DFT results

Within r2SCAN+rVV10, K6U2Mo4O21 (P-1) is found to have a calculated smallest valence-to-conduction band separation at the same k-point of 2.58 eV. KOs2O5F (I4_1md) was studied in r2SCAN+rVV10, where its calculated smallest valence-to-conduction band separation at the same k-point equals 0.44 eV. LiBaNbO4 (P4/nmm) was studied in HSE06 hybrid DFT, where its calculated smallest valence-to-conduction band separation at the same k-point equals 3.21 eV. manganese trifluoride (C2/c) was studied in r2SCAN+U, where its calculated smallest valence-to-conduction band separation at the same k-point equals 0.79 eV. MgS2 (Pa-3) was studied in HSEsol, where its calculated smallest valence-to-conduction band separation at the same k-point equals 3.72 eV, its density ρ equals 2.65 g/cc and its energy above the convex hull of competing phases equals -10 meV/atom. Na2SrSbH (P4/mmm) was studied in HSE06 hybrid DFT, where its calculated smallest valence-to-conduction band separation at the same k-point equals 1.83 eV and its density ρ equals 3.56 g/cc. Within DFT (PBE), cesium orthoarsenate (I-42m) is found to have a calculated smallest valence-to-conduction band separation at the same k-point of 3.20 eV. Within HSE06 hybrid DFT, RbCaCl3 (R-3) is found to have a calculated smallest valence-to-conduction band separation at the same k-point of 6.82 eV. Within r2SCAN+U, SrMnCl5 (Pmmm) is found to have a calculated smallest valence-to-conduction band separation at the same k-point of 1.16 eV. Within DFT (PBE), Li10Mn2O7 (C2) is found to have a calculated smallest valence-to-conduction band separation at the same k-point of 2.25 eV. TlAgPb2F6 (P3m1) was studied in DFT (PBEsol), where its calculated smallest valence-to-conduction band separation at the same k-point equals 2.51 eV. Sr3Be3W2O12 (Ia-3d) was studied in HSE06 hybrid DFT, where its calculated smallest valence-to-conduction band separation at the same k-point equals 4.57 eV. Within r2SCAN meta-GGA, tricalcium silicate (P4/mmm) (spin-paired calculation) is found to have a calculated smallest valence-to-conduction band separation at the same k-point of 4.76 eV. Within HSE06 hybrid DFT, AgPSe3 (C2/m) is found to have a calculated smallest valence-to-conduction band separation at the same k-point of 1.73 eV. CsLi2Bi (Pmmn) was studied in HSE06 hybrid DFT, where its calculated smallest valence-to-conduction band separation at the same k-point equals 0.84 eV. Within HSE06 hybrid DFT, Li2Sr3CuP3 (P-62m) is found to have a calculated smallest valence-to-conduction band separation at the same k-point of 1.28 eV.